compound  system  method  remark  quadrupole coupling C_Q of ¹⁷O [MHz]
amorphous InGaZnO4 of low density (5.24 g/cm³)  O atom (bonded to 2 In and 1 Ga; 3.87 Å from the defect) at interstitial H (charge -1; as H on metal; nearest metals In at 1.7 Å, Ga at 3.1 Å, Ga at 3.5 Å, Zn at 3.7 Å and Ga at 3.7 Å)  LAK on r2SCAN geometries  such values missed their lab check; a learned potential made the glass; usually not the lowest form at this charge  3.58